With harmonic transition-state theory on r²SCAN+rVV10//rev-vdW-DF2, we obtain for the reaction MoF5* + SiH3* → MoF4* + SiH3F* on Si-terminated tetragonal MoSi2(112) (remark: the same calculation in rev-vdW-DF2 missed its lab check on barriers; no saddle, as the path falls straight to the products; further bonds break past the saddle) a log10 of the site-normalized forward rate constant in s⁻¹ at unit coverages, 200 °C of 2.8, a log10 of the site-normalized forward rate constant in s⁻¹ at unit coverages, 300 °C of 4.3, a log10 of the site-normalized forward rate constant in s⁻¹ at unit coverages, 400 °C of 5.4 and a 300 °C reverse rate constant per site at unit coverages, log10(k/s⁻¹) of 6.0. With harmonic transition-state theory on optB88-vdW//rev-vdW-DF2, we obtain for cyclo[CH(CH2CH3)CH2CH2CH2CH2]* + * → cyclo[C(CH2CH3)CH2CH2CH2CH2]* + H* over Ru(10-15) (remark: the same calculation in rev-vdW-DF2 missed its lab check on barriers) a log10 of the rate constant of the forward reaction in s⁻¹ at 200 °C of 8.2, a log10 of the rate constant of the forward reaction in s⁻¹ at 300 °C of 9.0, a log10 of the rate constant of the forward reaction in s⁻¹ at 400 °C of 9.5, a 300 °C reverse rate constant per site at unit coverages, log10(k/s⁻¹) of 5.6 and a reactive sticking coefficient at 300 °C (log10) of 0.0. With harmonic transition-state theory on rev-vdW-DF2, we obtain for the splitting of surface-bound Mo(N(CH3)2)4 into the adsorbates Mo(CH3NCH2)(N(CH3)2)3 and H on the (110) face of molybdenum carrying 11.4 preadsorbed oxygen atoms per nm² (1.75 nm² of surface per periodic cell) (remark: this method missed its lab check on clean surfaces' barriers; includes a transfer of charge that depends on the cell, and is probably overstated; an adsorbed state may be short-lived; it may split as it lands; the layer has a lower arrangement that the search missed; may be too fast, as any rise to the separated fragments isn't counted) a log10 of the rate constant of the forward reaction in s⁻¹ at 200 °C of 5.8, a log10 of the rate constant of the forward reaction in s⁻¹ at 300 °C of 6.7 and a log10 of the rate constant of the forward reaction in s⁻¹ at 400 °C of 7.4. With harmonic transition-state theory on RPBE//rev-vdW-DF2, we obtain for the reaction Ir(MeCp)(chd)* + H* → Ir(chd)* + MeCpH* on Ir(111) (MeCpH: 1-methylcyclopentadiene, chd: 1,3-cyclohexadiene) (remark: only an estimate, as no saddle converged) a log10 of the site-normalized forward rate constant in s⁻¹ at unit coverages, 200 °C of 2.6, a log10 of the site-normalized forward rate constant in s⁻¹ at unit coverages, 300 °C of 4.3, a log10 of the site-normalized forward rate constant in s⁻¹ at unit coverages, 400 °C of 5.6 and a 300 °C reverse rate constant per site at unit coverages, log10(k/s⁻¹) of -11.6. Calculations on Rh(CO)2* → Rh(CO)* + CO* on Rh(211) with harmonic transition-state theory on RPBE//rev-vdW-DF2 yield a log10 of the rate constant of the forward reaction in s⁻¹ at 200 °C of 10.3, a log10 of the rate constant of the forward reaction in s⁻¹ at 300 °C of 10.7, a log10 of the rate constant of the forward reaction in s⁻¹ at 400 °C of 11.0 and a 300 °C reverse rate constant per site at unit coverages, log10(k/s⁻¹) of 8.8. Calculations on the reaction CH3C(CH2)(CH3)N* → CH3C(CH2)CH3* + N* on Si-terminated TaSi2(10-12) with harmonic transition-state theory on optB88-vdW//rev-vdW-DF2 (remark: the same calculation in rev-vdW-DF2 missed its lab check on barriers; the surface itself rearranges; the barrier may be far too high, as the path may not begin at the reactant's lowest pose) yield a log10 of the rate constant of the forward reaction in s⁻¹ at 200 °C of 6.8, a log10 of the rate constant of the forward reaction in s⁻¹ at 300 °C of 8.1, a log10 of the rate constant of the forward reaction in s⁻¹ at 400 °C of 9.0 and a 300 °C reverse rate constant per site at unit coverages, log10(k/s⁻¹) of 9.0. Calculations on SiCl3 loss from the ring (cyclo[CH(SiCl3)CHCHCHCH]* → (Cp)* + SiCl3*) on the Si-terminated (011) face of IrSi with axes b < a < c with harmonic transition-state theory on r²SCAN+rVV10//rev-vdW-DF2 (remark: the same calculation in rev-vdW-DF2 missed its lab check on barriers) yield a log10 of the rate constant of the forward reaction in s⁻¹ at 200 °C of -6.2, a log10 of the rate constant of the forward reaction in s⁻¹ at 300 °C of -2.5, a log10 of the rate constant of the forward reaction in s⁻¹ at 400 °C of 0.1, a 300 °C reverse rate constant per site at unit coverages, log10(k/s⁻¹) of -9.6 and a reactive sticking coefficient at 300 °C (log10) of -3.0. With harmonic transition-state theory on rev-vdW-DF2, we obtain for the surface reaction CH2CH* → CH2C* + H* on the Ni-terminated δ-Ni2Si(100) surface (axes b < a < c) (remark: this method missed its lab check on barriers) a log10 of the rate constant of the forward reaction in s⁻¹ at 200 °C of 5.2, a log10 of the rate constant of the forward reaction in s⁻¹ at 300 °C of 6.7, a log10 of the rate constant of the forward reaction in s⁻¹ at 400 °C of 7.7 and a 300 °C reverse rate constant per site at unit coverages, log10(k/s⁻¹) of 7.8. With harmonic transition-state theory on optB88-vdW//rev-vdW-DF2, we obtain for CHOH* dissociation to COH* + H* on the CoSi(100) surface exposing both Co and Si (remark: the same calculation in rev-vdW-DF2 missed its lab check on barriers) a log10 of the rate constant of the forward reaction in s⁻¹ at 200 °C of 6.0, a log10 of the rate constant of the forward reaction in s⁻¹ at 300 °C of 7.3, a log10 of the rate constant of the forward reaction in s⁻¹ at 400 °C of 8.1 and a 300 °C reverse rate constant per site at unit coverages, log10(k/s⁻¹) of 10.6. Calculations on cleavage of chlorine from surface-bound Al(CH3)2Cl, with Al(CH3)2 and Cl both staying adsorbed, on θ-CuAl2(001) terminated by aluminum with harmonic transition-state theory on RPBE//rev-vdW-DF2 yield a log10 of the rate constant of the forward reaction in s⁻¹ at 200 °C of 8.5, a log10 of the rate constant of the forward reaction in s⁻¹ at 300 °C of 9.2, a log10 of the rate constant of the forward reaction in s⁻¹ at 400 °C of 9.6, a 300 °C reverse rate constant per site at unit coverages, log10(k/s⁻¹) of 12.3 and a reactive sticking coefficient at 300 °C (log10) of -3.5. Calculations on the breakup of surface-bound TiCl2 into surface-bound TiCl and Cl fragments on (021)-oriented, Si-terminated C49 TiSi2 (crystal axes chosen so that a < c < b) with harmonic transition-state theory on RPBE//rev-vdW-DF2 yield a log10 of the rate constant of the forward reaction in s⁻¹ at 200 °C of 12.5, a log10 of the rate constant of the forward reaction in s⁻¹ at 300 °C of 12.6, a log10 of the rate constant of the forward reaction in s⁻¹ at 400 °C of 12.6 and a 300 °C reverse rate constant per site at unit coverages, log10(k/s⁻¹) of 9.6. With harmonic transition-state theory on r²SCAN+rVV10//rev-vdW-DF2, we obtain for CH3C(CH2)N(a) → CH3C(CH)N(a) + H(a) on the Si-terminated (110) face of Mo3Si (remark: the same calculation in rev-vdW-DF2 missed its lab check on barriers) a log10 of the rate constant of the forward reaction in s⁻¹ at 200 °C of 4.2, a log10 of the rate constant of the forward reaction in s⁻¹ at 300 °C of 5.8, a log10 of the rate constant of the forward reaction in s⁻¹ at 400 °C of 6.9 and a 300 °C reverse rate constant per site at unit coverages, log10(k/s⁻¹) of 5.7. With harmonic transition-state theory on rev-vdW-DF2, we obtain for the reaction CH2N* → CH2* + N* on Al/Sc-terminated Al3Sc(111) (remark: this method missed its lab check on barriers) a log10 of the rate constant of the forward reaction in s⁻¹ at 200 °C of 1.6, a log10 of the rate constant of the forward reaction in s⁻¹ at 300 °C of 3.6, a log10 of the rate constant of the forward reaction in s⁻¹ at 400 °C of 5.0 and a 300 °C reverse rate constant per site at unit coverages, log10(k/s⁻¹) of -2.9. Calculations on the reaction CoCp(CO)2* → Co(cyclo[CCHCHCHCH])(CO)2* + H* on Si-terminated CoSi2(111) with harmonic transition-state theory on r²SCAN+rVV10//rev-vdW-DF2 (remark: the same calculation in rev-vdW-DF2 missed its lab check on barriers) yield a log10 of the rate constant of the forward reaction in s⁻¹ at 200 °C of 7.2, a log10 of the rate constant of the forward reaction in s⁻¹ at 300 °C of 8.1, a log10 of the rate constant of the forward reaction in s⁻¹ at 400 °C of 8.8, a 300 °C reverse rate constant per site at unit coverages, log10(k/s⁻¹) of 5.7 and a reactive sticking coefficient at 300 °C (log10) of 0.0. Calculations on CH3CH(CH2)NCH* dissociation to CH3CH(CH)NCH* + H* on the CoAl(110) surface exposing both Al and Co with harmonic transition-state theory on rev-vdW-DF2 (remark: this method missed its lab check on barriers) yield a log10 of the rate constant of the forward reaction in s⁻¹ at 200 °C of 8.0, a log10 of the rate constant of the forward reaction in s⁻¹ at 300 °C of 8.9, a log10 of the rate constant of the forward reaction in s⁻¹ at 400 °C of 9.6 and a 300 °C reverse rate constant per site at unit coverages, log10(k/s⁻¹) of 8.3. Calculations on cyclo[C(CH2)CCHCHCH]* → cyclo[C(CH2)CCCHCH]* + H* on the Sc/Si-terminated ScSi(010) surface (axes c < a < b) with harmonic transition-state theory on optB88-vdW//rev-vdW-DF2 (remark: the same calculation in rev-vdW-DF2 missed its lab check on barriers) yield a log10 of the rate constant of the forward reaction in s⁻¹ at 200 °C of -1.6, a log10 of the rate constant of the forward reaction in s⁻¹ at 300 °C of 1.0, a log10 of the rate constant of the forward reaction in s⁻¹ at 400 °C of 2.8 and a 300 °C reverse rate constant per site at unit coverages, log10(k/s⁻¹) of 1.7. Calculations on the reaction Pt(CH3)3(Cp)* + H* → Pt(CH3)2(Cp)* + CH4* on Si-terminated PtSi(011) (axes b < a < c) with harmonic transition-state theory on RPBE//rev-vdW-DF2 yield a log10 of the site-normalized forward rate constant in s⁻¹ at unit coverages, 200 °C of 1.2, a log10 of the site-normalized forward rate constant in s⁻¹ at unit coverages, 300 °C of 3.1, a log10 of the site-normalized forward rate constant in s⁻¹ at unit coverages, 400 °C of 4.5 and a 300 °C reverse rate constant per site at unit coverages, log10(k/s⁻¹) of -9.1. Calculations on Si2H6* -> 2 SiH3* on Si-terminated tetragonal WSi2(112) with harmonic transition-state theory on RPBE//rev-vdW-DF2 (remark: the reactant is unbound in this method, so this means little) yield a log10 of the rate constant of the forward reaction in s⁻¹ at 200 °C of 4.5, a log10 of the rate constant of the forward reaction in s⁻¹ at 300 °C of 5.8 and a log10 of the rate constant of the forward reaction in s⁻¹ at 400 °C of 6.7. With harmonic transition-state theory on rev-vdW-DF2, we obtain for Ta(HI)(NH)* → Ta(NH)* + HI* on the N-terminated ε-TaN(10-11) surface (remark: this method missed its lab check on barriers) a log10 of the rate constant of the forward reaction in s⁻¹ at 200 °C of 5.4, a log10 of the rate constant of the forward reaction in s⁻¹ at 300 °C of 6.8, a log10 of the rate constant of the forward reaction in s⁻¹ at 400 °C of 7.8 and a 300 °C reverse rate constant per site at unit coverages, log10(k/s⁻¹) of 4.8. With harmonic transition-state theory on optB88-vdW//rev-vdW-DF2, we obtain for the step in which adsorbed Al(C2H5)2 and adsorbed TiCl4 react to give adsorbed Al(C2H5)2Cl and adsorbed TiCl3 on Al-terminated Al3Ti(110) (remark: the same calculation in rev-vdW-DF2 missed its lab check on barriers) a log10 of the site-normalized forward rate constant in s⁻¹ at unit coverages, 200 °C of 7.4, a log10 of the site-normalized forward rate constant in s⁻¹ at unit coverages, 300 °C of 8.4, a log10 of the site-normalized forward rate constant in s⁻¹ at unit coverages, 400 °C of 9.0 and a 300 °C reverse rate constant per site at unit coverages, log10(k/s⁻¹) of 10.9. With harmonic transition-state theory on r²SCAN+rVV10//rev-vdW-DF2, we obtain for the fragmentation of surface-bound SiCl2OCH(CH2N(CH3)2)(CH3) into SiCl2 and 1-dimethylamino-2-propanolate (dmap) adsorbates on NiSi2(111) with silicon termination (dmap: 1-dimethylamino-2-propoxide) (remark: the same calculation in rev-vdW-DF2 missed its lab check on barriers) a log10 of the rate constant of the forward reaction in s⁻¹ at 200 °C of 5.7, a log10 of the rate constant of the forward reaction in s⁻¹ at 300 °C of 6.9, a log10 of the rate constant of the forward reaction in s⁻¹ at 400 °C of 7.7 and a 300 °C reverse rate constant per site at unit coverages, log10(k/s⁻¹) of 9.1. With harmonic transition-state theory on RPBE//rev-vdW-DF2, we obtain for the reaction CH2N* → HCN* + H* on Si-terminated NbSi2(10-12) (remark: the surface itself rearranges) a log10 of the rate constant of the forward reaction in s⁻¹ at 200 °C of 1.6, a log10 of the rate constant of the forward reaction in s⁻¹ at 300 °C of 3.6 and a log10 of the rate constant of the forward reaction in s⁻¹ at 400 °C of 5.0.